At the PBEsol level, the (010) surface of BaMg5Pt2 [Immm] (4.1 Å film) shows a work function of 3.11 eV.